Simulation summary

PBEsol predicts that thortveitite-type Mg2P2O7 (+0.8% biaxial strain in the (001) plane) has a hole mass (harmonic mean over directions) of 2.165 m_e, an energy relative to the unstrained cell of 0.597 meV/atom and a mean in-plane stress, positive in tension of 1.439 GPa.